Calculated properties

Cr3Ni12Al (P4/mmm) was studied in DFT-r2SCAN, where its elastic constant (C11) equals 267 GPa, its elastic constant (C12) equals 158 GPa, its elastic constant (C13) equals 160 GPa, its elastic constant (C33) equals 266 GPa, its elastic constant (C44) equals 146 GPa and its elastic constant (C66) equals 147 GPa.